{"formula": "(010) monoclinic C2La2O surface", "sg": "C2/c", "case": "t_film = 4.3 Å", "xc": "GGA-PBEsol", "workfunction [eV]": 1.82}